{"formula": "near-interfacial O_i defect in an a-HfO2/a-InGa3Zn2O8 stack", "case": "0.1 Å deep in amorphous HfO2 measured from interface 2, +2 state with 1 Hf and 2 O neighbours, -2 state with 2 Hf and 1 In neighbours", "xc": "HSE06 hybrid DFT", "remark": "one site in one model; a metastable level; this method missed its lab check", "0/-1 CTL referenced to the VBM of amorphous InGa3Zn2O8 [eV]": 2.27, "E_CBM(a-InGa3Zn2O8) − ε(0/-1) [eV]": 0.59, "0/-1 CTL referenced to the VBM of amorphous HfO2 [eV]": 2.20, "E_CBM(a-HfO2) − ε(0/-1) [eV]": 3.35}
{"formula": "N_O near the a-Al2O3/a-InGa3Zn2O8 interface", "case": "d = 1.1 Å from interface 1 into a-InGa3Zn2O8, first shell 2 Ga / 1 In", "xc": "TASK", "remark": "one site in one model; the glass itself may hold the carrier; includes a wider rearrangement of the stack; not converged with the cell's size; an unsure charge correction; its depth differs with its charge; the same calculation in HSE06 missed its lab check", "+5/+4 CTL referenced to the VBM of amorphous InGa3Zn2O8 [eV]": 0.53, "+4/+3 CTL referenced to the VBM of amorphous InGa3Zn2O8 [eV]": 0.70}